Simulation summary

According to r²SCAN, CaLa2Sn (P4/mmm, no. 123) has a density of states at the Fermi energy of 1.01 per eV per atom.